First-principles data

[r2SCAN] Li2CaGeSe4 (space group I-42m), (100) surface: ionization energy = 6.4 eV
[r2SCAN+rVV10] AgMgGaSe3 (space group Cm), (31-1) surface: surface energy σ = 0.5 J m-2
[r2SCAN] Ni-Ga-Sn compound NiGaSn (space group Pnma), (010)-oriented surface, spin-unpolarized: E_vac − EF = 4.6 eV
[LDA against the same mixture relaxed again] CuBeGaSe3 (space group Cm), compare: mixture: LDA energy relative to the mixture of competing phases = 26 meV atom⁻¹
[PBEsol+DMFT at 600 K with a fixed double counting] Mn-Al compound MnAl5 (space group C2/m): share of the density of states projected onto magnetic ions at the poorer gap edge in dynamical mean-field theory (0 if there is no gap or a wide band sets it) = 0.00 %
[r2SCAN] yttrium cobalt telluride Y12Co6Te (space group Im-3): net spin moment = 0.1 Bohr magnetons per atom
[r2SCAN+rVV10] α-AgGaO2 (space group R-3m): formation energy per atom = -1.5 eV/atom
[r2SCAN] Ba2MnTeO6 (space group Fm-3m): modulus of rigidity (G) = 69 GPa, Young's modulus = 175 GPa
[r2SCAN] CaTeO3 (space group P2_1), (100)-oriented surface: surface energy σ = 0.2 J m-2
[r2SCAN] Mn-Co-Ga compound MnCo3Ga2 (space group Cmmm): mean atomic volume = 12 Å³ per atom
[r2SCAN] Zr-Ir-Al compound Zr2IrAl3 (space group R-3m), (20-25)-oriented surface: surface energy σ = 2.1 J m-2
[r2SCAN] MnCoAl5 (space group Cmcm): highest magnetic moment on any atom = 2.47 Bohr magnetons, magnetization = 0.00 T, abs((N_↑ − N_↓)/(N_↑ + N_↓)) at EF = 0.00 %, FM stabilisation energy against the most favourable competing order = -14 meV per magnetic atom